DFT results

Task: estimate the DFT (r2SCAN) result for orthorhombic ScAl₂N₃ (space group #71).
Answer: magnetic moment per atom 0.0 μ_B/atom